| Formula | Space group | Case | observed | Theory | Computed E_g [eV] |
|---|---|---|---|---|---|
| wurtzite ZnO | - | - | band gap = 3.2 eV (bulk) | GW (G0W0@PBE) | 1.78 |
| RbAsF6 | R-3 | at 6 GPa | - | HSE06@PBE | 7.51 |
| CrAuO2 | C2/m | - | - | HSEsol | 2.01 |
| Ni4CdMgO8 | F-43m | - | - | DFT (PBE) | 0.00 |
| Al2Ga2InYP6 | Cm | (010) biaxial strain, ε_∥ = -2.4%, ε_⊥ = 0 | - | DFT (PBEsol) | 1.20 |
| Ba2OI2 | Ibam | - | - | HSE06@PBE | 4.31 |
| SiGeAs2O | P21 | - | - | HSE06@PBE | 1.51 |
| SnGe5Te3Se3 | - | sheet | - | HSEsol | 1.00 |
| GaSe | P63/mmc | lattice parameters set to GaTe values | unstrained GaSe (phase not stated): band gap = 2.0 eV (approximate value) | HSE06 hybrid DFT | 0.64 |
| GeSi2O6 | C222 | ε_biax = +1.2% in the (100) plane | - | r²SCAN+SOC | 5.29 |
| HfSi5Ge6 | C2 | - | - | DFT (PBEsol) | 0.29 |
| t-Te | - | - | band gap = 0.33 eV (0 K) | HSEsol | 0.58 |